Compound  Symmetry  Theory  Result
Sr2ThTe4  Cmmm  r2SCAN  formation energy per atom -1.8 eV/atom
Zr₃Cu₄Si₄ (zirconium copper silicide)  Immm  r2SCAN  spectral width of the hyperbolic region 0.00 eV; CIELAB chroma 2; lightness L* 77; a* -1; CIE b* -2; lowest plasma energy E_p over electric-field directions 3.15 eV
AlTaO₄ (aluminum tantalum oxide)  I4₁md  r2SCAN  effective mass of electrons 1.36 m_e
Cs₂ZrSeCl₄  Cmcm  HSE06  computed smallest valence-to-conduction band separation at the same k-point 2.13 eV
BaSn₂Te₂S  Imm2  r2SCAN  magnetic moment 0.0 μ_B/atom
Sc4N3S  P63/mmc  r2SCAN  crystal density 4.11 g/cm^3; E_compound − E_competing phases 21 meV atom⁻¹; E_coh per atom 6.32 eV/atom; DOS at E_F 0.16 per eV per atom
LaGeSbO₆  P312  HSE06  formation energy per atom -2.2 eV/atom
PdAu2  Immm  r2SCAN  crystal density 16.60 g/cm^3; E_compound − E_competing phases 3 meV atom⁻¹; DOS at E_F 0.31 per eV per atom